DFT results

Mg2Ge3O8 (space group #12) by HSE06 hybrid DFT → calculated energy band gap 5.28 eV
SrAlSiN3 (space group #4) by r2SCAN meta-GGA → calculated energy band gap 3.88 eV